Computed values

Calculations on Rh<sub>3</sub>Ni<sub>2</sub>Y (space group Cmmm, No. 65) with SevenNet-l3i5 (machine-learned potential) (remark: doubtful: the cell and its end members may not have kept one structure) yield an excess enthalpy over a mechanical mixture of P6/mmm YNi<sub>5</sub> and P6/mmm YRh<sub>5</sub> of -6.728 meV atom⁻¹.